Simulation summary

compound; case; theory; remark; result
chlorine-terminated Si(001) 2×1 surface; band of the rock of GeH3 bonded to Ge (2 modes per cell) at the reacting site after the step GeH4(g) + Cl* → GeH3* + HCl(g) (at a surface Ge atom next to Si), slab model with a cell area of 2.4 nm²; r2SCAN+rVV10; "not checked against measurements; the product may have lower forms"; IR intensity per cell with the field normal to the surface 0.1 km/mol
hydroxylated (101) face of α-cristobalite SiO₂ with 4.9 OH nm⁻² present as single silanols; "band of the bend of OH bonded to Si (mixed with the Si-O stretch of OH bonded to Si; 2 modes per cell) at the reacting site before the step O-HfBr3* + NH3 → O-HfBr2(NH2)* + HBr (earlier: HfBr4 binds at O-H and loses Br as HBr), slab model with a cell area of 1.6 nm²"; HSE06-D3(BJ); not checked against measurements; IR intensity per cell with the field normal to the surface 150 km/mol
adsorbate-free GaN(101̄0); "band of the antisymmetric Ga-N stretch of N bonded to three Ga and Hf (the 3rd highest in wavenumber of 3 such; one mode per cell) at the reacting site after the step HfCl4 → HfCl3* + Cl*, slab model with a cell area of 1.0 nm²"; DFT (PBEsol); "not checked against measurements; the product may have lower forms; less sure, as it couples to atoms that were held"; IR intensity per cell with the field normal to the surface 5.8 km/mol
β-Si3N4(0001) with 6.0 NH2 and 6.0 NH per nm²; "band of the symmetric Mo-Cl stretch of Cl bonded to Mo (one mode per cell) at the reacting site before the step N-MoCl4* + NH3 → N-MoCl3(NH2)* + HCl (earlier: MoCl5 binds at N-H and loses Cl as HCl; one surface proton had also moved), 1.5 nm² cell"; rev-vdW-DF2; "not checked against measurements; less sure, as it couples to atoms that were held"; IR intensity per cell with the field normal to the surface 12 km/mol
a-InGaZnO₄ with 6.9 surface OH sites per nm²; "band of the Ga-O stretch of O bonded to Al, Ga and In (mixed with the Al-O stretch of O bonded to Al, Ga and In; skeletal bend at In bonded to five O; one mode per cell) at the reacting site before the step O-H* + O-AlMe2* → (O)2AlMe* + CH4 (earlier: AlMe3 monomer binds at O-H and loses Me as CH4), slab model with a cell area of 1.2 nm²"; r2SCAN+rVV10; "not checked against measurements; one small patch, and a learned potential made the glass; noisy force constants"; IR intensity per cell with the field normal to the surface 31 km/mol
clean Cu(111); "band of the rock of CH3 bonded to C (mixed with the C-C stretch of CH3 bonded to C; one mode per cell) at the reacting site after the step EtSH → SEt* + H* (EtSH dissociates at a bond to H), slab model with a cell area of 0.9 nm²"; r2SCAN+rVV10; "not checked against measurements; the product may have lower forms"; IR intensity per cell with the field normal to the surface 2.5 km/mol
hydroxylated α-Al₂O₃(0001) with a bridging OH density of 15.3 nm⁻²; band of the symmetric Ru-C stretch of CH bonded to two C and Ru (one mode per cell) at the reacting site after the step O-H* + RuCp2 → O-Ru(C5H5)* + CpH, slab model with a cell area of 1.4 nm²; rev-vdW-DF2; "not checked against measurements; the product may have lower forms; less sure, as it couples to atoms that were held"; IR intensity per cell with the field normal to the surface 3.6 km/mol
a-HfO₂ with 6.7 surface OH sites per nm²; "band of the antisymmetric Si-C stretch of CH3 bonded to Si (mixed with the rock of CH3 bonded to Si; 2 modes per cell) at the reacting site after the step O-H* + SiMe3(NMe2) → O-SiMe3* + HNMe2, slab model with a cell area of 1.2 nm²"; rev-vdW-DF2; "not checked against measurements; one small patch, and a learned potential made the glass; the product may have lower forms"; IR intensity per cell with the field normal to the surface 2.5 km/mol
Ru(0001) with a (2×2) O adlayer at quarter-monolayer coverage in hcp hollows; band of the antisymmetric C-H stretch of CH3 bonded to Al (2 modes per cell) at the reacting site after the step AlMe3 → AlMe2* + Me*, slab model with a cell area of 1.0 nm²; DFT (PBEsol); "not checked against measurements; the product may have lower forms"; IR intensity per cell with the field normal to the surface 0.8 km/mol
NH₂/H-terminated AlN(101̄0) (one NH₂ on each surface Al, one H on each surface N); "band of the scissor of NH2 bonded to Al (the higher in wavenumber of 2 such; 2 modes per cell) at the reacting site after the step N-H* + N-Hf(NH2)3* → (N)2Hf(NH2)2* + NH3 (earlier: HfCl4 binds at N-H and loses Cl as HCl, then NH3 replaces the grafted group's Cl with NH2, releasing HCl (three times)), slab model with a cell area of 0.9 nm²"; rev-vdW-DF2; "not checked against measurements; the product may have lower forms"; IR intensity per cell with the field normal to the surface 17 km/mol
Ge(100)-p(2×2) (clean, buckled dimers); "band of the scissor of CH2 bonded to C and N (mixed with the antisymmetric deformation of CH3 bonded to N; antisymmetric deformation of CH3 bonded to C; 4 modes per cell) at the reacting site after the step Hf(NEtMe)4 → Hf(NEtMe)3* + NEtMe*, slab model with a cell area of 1.3 nm²"; DFT (PBEsol); "not checked against measurements; another conformer than in r2SCAN+rVV10; the product may have lower forms"; IR intensity per cell with the field normal to the surface 5.2 km/mol
Si₀.₅Ge₀.₅(100), dimers OH-terminated on Si and H-terminated on Ge, alternating sides along the row; "band of the rock of CH3 bonded to N (the 2nd highest in wavenumber of 3 such; 3 modes per cell) at the reacting site after the step O-H* + Hf(NMe2)4 → O-Hf(NMe2)3* + HNMe2, slab model with a cell area of 1.2 nm²"; DFT (PBEsol); "not checked against measurements; one random arrangement of the alloy; the product may have lower forms; rough, from few k-points"; absolute IR intensity A per cell (E ∥ surface, both directions summed) 11 km/mol